trigonal P₂Pd₃S₈ in P-3m1 | DFT-PBE | computed bandgap 1.6 eV; vs lab value: optical gap = 2.2 eV (approximate value)
ZrCl4 in Pca21 | DFT-HSE06 | computed bandgap 4.8 eV